Simulation summary

formula & symmetry & case & method & remark & result \\
\hline
Pb3Si5 & P3m1 & - & PET-MAD-S 1.6 (machine-learned potential) & without LO-TO splitting & highest zone-center phonon frequency 499 cm⁻¹ \\
trigonal Al$_{3}$PAs$_{2}$ & #156 & -3% uniaxial strain along [11-20] & GGA-PBE & - & calculated band gap 1.11 eV \\